DFT results

According to GGA-PBE, a Te(Ni)^0 center in 1T-NiTe2 (27-atom cell) has a mean outward shift of the defect site's first shell of neighbours of 0.301 Å and a largest shift of a host atom of 0.301 Å.
At the PET-OMat-S (machine-learned potential) level, NaIn2 (P6/mmm) shows a volume of 27.0 Å³/atom.
In experiments on SrSe (Fm-3m), the static permittivity is 8.5. At the DFT-LDA level, rock-salt SrSe (Fm-3m) shows a static permittivity of 11.3.
At the GGA-PBE level, orthorhombic PbGeSSe (Pmn21) shows a calculated smallest direct gap of 0.396 eV.
At the HSEsol level, the rhombohedral Al2PAs (11-20) surface (R3m) (9.9 Å film) shows an ionization energy of 5.98 eV.
At the revPBE level, a (110) thin film of RuNi (about 9 Å thick ({100} on the underlying cubic axes), with W for the outermost Ru) shows a density of states within about 0.2 eV of the Fermi level of 1.311 states/eV per atom.
At the MACE-MPA-0 (machine-learned potential) level, trigonal PtNiTe2 (P-3m1) shows an energy of formation of -0.23 eV/atom.
According to WC, monoclinic In5GaPSb2As3 (Cm) has a volume of 29.2 Å³/atom.
At the GGA-PBEsol level, the orthorhombic AuCu2Sn (010) surface (Cmcm) (9.6 Å film) shows a surface energy of 0.91 J/m2.
According to GGA-PBEsol, the hexagonal CoFe (11-20) surface (P-6m2) (3.6 Å film) has a density of states within about 0.2 eV of the Fermi level of 1.113 states/eV per atom and a spin polarisation near the Fermi level of -53.03 %.
At the SCAN level, the C54 TiSi2 (100) surface (Fddd) (6.0 Å film) shows a density of states within about 0.2 eV of the Fermi level of 0.617 states/eV per atom.
Experimentally, the (110) surface of InSb (F-43m) has an electron affinity of 4.59 eV (single crystal, (110) face, photoelectric threshold minus gap). At the DFT-LDA level, the InSb (110) surface (9.1 Å film) shows an electron affinity of 4.06 eV.
At the HSE level, triclinic SnSiGeO6 (P1) shows a calculated band gap of 4.65 eV.
At the GGA-PBE level, a V(Zn)^0 center (site 1 of 4) in monoclinic CdZn4S5 (Cm) (30-atom cell, from the pure elements) shows a defect formation energy of 4.03 eV.
At the GGA-PBE level, the tetragonal TaTe4 (100) surface (P4/mcc) (13.3 Å film) shows a surface energy of 0.10 J/m2.
According to GGA-PBEsol, a Li(i)^0 center in orthorhombic Ga5Al2Sb7 (Imm2) (28-atom cell) has a calculated widest gap near the Fermi level of 0.357 eV and a calculated gap between filled and empty levels of 0.000 eV.
At the GGA-PBE level, a Zr(Y) center in rhombohedral LaYAl2O6 (R32) (1 in 4) shows a net spin moment of the cell of 0.999 μB and a largest spin moment on one atom of 0.632 μB.
According to GGA-PBE, a Se(P) center in trigonal MnTiP2 (P-3m1) (12.5% Se) has a density of states within about 0.4 eV of the Fermi level of 0.717 states/eV per atom, a spin polarisation near the Fermi level of -13.03 %, a net spin moment of the cell of 10.67 μB and a largest spin moment on one atom of 2.404 μB.
At the SevenNet-0 (machine-learned potential) level, tetragonal TiCrN2 (P4/mmm) shows an elastic constant C44 of 62.41 GPa, a Poisson's ratio (Hill average) of 0.373, a longitudinal speed of sound in a polycrystal of 8.765 km/s, a transverse speed of sound in a polycrystal of 3.942 km/s and an elastic Debye temperature of 628.6 K.
At the r²SCAN level, a freestanding sheet of Sn2GeSe6 shows an ionization energy of 6.18 eV.
According to PET-OMAD-S (machine-learned potential), the trigonal MgZnSe2 (11-20) surface (P3m1) (6.1 Å film) has a surface energy of 0.40 J/m2.
At the GGA-PBE level, a Pt(Ni) center in tetragonal Fe3Co2Ni (P4/mmm) (11.1% Pt) shows a lattice constant a of 2.875 Å, a lattice constant c of 8.460 Å, a mean distance from the doped site to its 8 nearest neighbours of 2.579 Å and a change in volume per atom of 0.818 %.
According to MACE-MPA-0 (machine-learned potential), Ga5AsSb4 (Imm2) has an elastic Debye temperature of 240.2 K.
According to GGA-PBEsol, Heusler Ni2MgSn has an energy of formation of -0.30 eV/atom.
According to DFT-LDA, the orthorhombic YAl2N3 (110) surface (Cmc21) (5.0 Å film) has an electron affinity of 1.99 eV.
At the PET-OMAD-S+D3(BJ) (machine-learned potential) level, tetragonal SiGe2N4 (I-42d) shows an energy of formation of -0.59 eV/atom.
At the WC level, the B1 GaN (001) surface (8.5 Å film) shows a surface energy of 1.13 J/m2.
At the GGA-PBEsol level, a C(i)^0 center in tetragonal NiSi2 (I4/mcm) (under +0.8% of biaxial strain in the (001) plane, 24-atom cell) shows a largest shift of a host atom of 0.358 Å.
At the GGA-PBE level, the ThCr2Si2-type LaCo2P2 (101) surface (I4/mmm) (10.6 Å film) shows a density of states within about 0.2 eV of the Fermi level of 0.798 states/eV per atom, a spin polarisation near the Fermi level of 0.81 % and a largest spin moment on one atom of 0.022 μB.
At the PBE0@PBE level, the tetragonal HfZr4O10 (101) surface (I4/m) (8.5 Å film) shows an electron affinity of 1.40 eV.
At the HSEsol level, the tetragonal HfTiO4 (100) surface (I-4m2) (7.8 Å film) shows an electron affinity of 3.39 eV.
According to GGA-PBEsol, the (11-20) surface of Hg2SSe (P3m1) (6.4 Å film) has a surface energy of 0.19 J/m2.